Q: What does GFN1-xTB (tight binding) give for Si8CGe7 (Amm2, orthorhombic)?
A: The density of states within about 0.4 eV of the Fermi level is 0.084 states/eV per atom.

Q: What does revPBE give for Ir2RhCo9 (P-62m, hexagonal)?
A: The density of states within about 0.4 eV of the Fermi level is 1.105 states/eV per atom, the spin polarisation near the Fermi level is -31.34 % and the largest spin moment on one atom is 1.817 μB.

Task: estimate the r2SCAN result for Hf substituting for Zr in ZrTiN2 (P4/mmm) (25% Hf).
Answer: density of states within about 0.4 eV of the Fermi level 0.414 states/eV per atom

Q: What does PBE+D4 give for rocksalt indium mononitride (Fm-3m, cubic) (remark: doubtful)?
A: The density of states within about 0.4 eV of the Fermi level is 0.041 states/eV per atom.

Q: What does PBEsol give for rocksalt tin monophosphide (remark: doubtful)?
A: The density of states within about 0.4 eV of the Fermi level is 0.325 states/eV per atom.

Task: estimate the BLYP result for a V_Hf⁰ center in TiHfCN (R3m, rhombohedral) (supercell of 28 atoms).
Answer: density of states within about 0.4 eV of the Fermi level 0.218 states/eV per atom

Task: estimate the r2SCAN+SOC result for Nb2CN (R-3m, rhombohedral).
Answer: density of states within about 0.4 eV of the Fermi level 0.303 states/eV per atom

Q: What does PBEsol give for dibarium nitride (R-3m, rhombohedral)?
A: The density of states within about 0.4 eV of the Fermi level is 0.554 states/eV per atom.

Q: What does r2SCAN give for a V_Mo⁰ center (site 2 of 2) in Mo2RuN3 (Cc, monoclinic) (supercell of 36 atoms)?
A: The density of states within about 0.4 eV of the Fermi level is 0.479 states/eV per atom.

Q: What does r2SCAN give for a Ga_Si center (next to 1 Si and 3 Sn) in ordered Sn0.5Ge0.25Si0.25 (P3m1, trigonal) (25% Ga doping)?
A: The density of states within about 0.4 eV of the Fermi level is 0.152 states/eV per atom.

Task: estimate the PBE result for the (010) surface of CrAs (Pnma) (5.4 Å film).
Answer: density of states within about 0.4 eV of the Fermi level 0.656 states/eV per atom, spin polarisation near the Fermi level 41.43 % and largest spin moment on one atom 2.885 μB

Q: What does rev-vdW-DF2 give for Mn2RuGe (F-43m, cubic) (remark: doubtful)?
A: The density of states within about 0.4 eV of the Fermi level is 0.527 states/eV per atom and the largest spin moment on one atom is 2.643 μB.

Q: What does PBE give for a neutral B interstitial in Co2Si (Pnma) (24-atom cell)?
A: The density of states within about 0.4 eV of the Fermi level is 0.833 states/eV per atom, the spin polarisation near the Fermi level is -12.01 %, the net spin moment of the cell is 5.363 μB and the largest spin moment on one atom is 0.522 μB.

Q: What does r2SCAN give for an Ag_Pt center (site 3 of 4) in ordered PtSi0.25Ge0.75 (Pm, monoclinic) (12.5% Ag doping)?
A: The density of states within about 0.4 eV of the Fermi level is 0.275 states/eV per atom.

Task: estimate the PBE+D3(BJ) result for an In_Pt center (next to 2 S and 4 Se) in ordered PtS0.5Se1.5 (Pm, monoclinic) (12.5% In doping).
Answer: density of states within about 0.4 eV of the Fermi level 0.236 states/eV per atom

Q: What does r2SCAN give for ThMnSe3 (Cmcm) (remark: not the ground state)?
A: The density of states within about 0.4 eV of the Fermi level is 0.026 states/eV per atom, the spin polarisation near the Fermi level is -1.02 % and the largest spin moment on one atom is 4.356 μB.

Task: estimate the rSCAN result for a Ge_Si center in B27 titanium monosilicide (6.25% Ge doping).
Answer: density of states within about 0.4 eV of the Fermi level 0.364 states/eV per atom

Q: What does r2SCAN give for Ti substituting for Ta (site 2 of 2) in Ta4NbC5 (C2/m) (1 in 12)?
A: The density of states within about 0.4 eV of the Fermi level is 0.307 states/eV per atom.

Q: What does AM05 give for a V_Pt⁰ center in platinum (Fm-3m, cubic) (supercell of 27 atoms)?
A: The density of states within about 0.4 eV of the Fermi level is 1.485 states/eV per atom.

Task: estimate the PBE result for a Zn_Ga center in HfZrAuGa3 (R3m, rhombohedral) (1 of 12 replaced).
Answer: density of states within about 0.4 eV of the Fermi level 0.620 states/eV per atom

Task: estimate the rev-vdW-DF2 result for YSc5N6 (P-3m1, trigonal).
Answer: density of states within about 0.4 eV of the Fermi level 0.035 states/eV per atom

Task: estimate the r2SCAN+D3(BJ) result for a Bi_Se center (site 2 of 3) in NbWSSe3 (P3m1, trigonal) (16.7% Bi doping) (remark: doubtful).
Answer: density of states within about 0.4 eV of the Fermi level 0.508 states/eV per atom

Q: What does PBE give for HfNbN2 (P-6m2)?
A: The density of states within about 0.4 eV of the Fermi level is 0.358 states/eV per atom.

Task: estimate the PBEsol result for a Pt_Mo⁰ center in MoPt (P-6m2, hexagonal) ((0001)-oriented, in-plane biaxial strain of -1%, supercell size 36 atoms).
Answer: density of states within about 0.4 eV of the Fermi level 0.796 states/eV per atom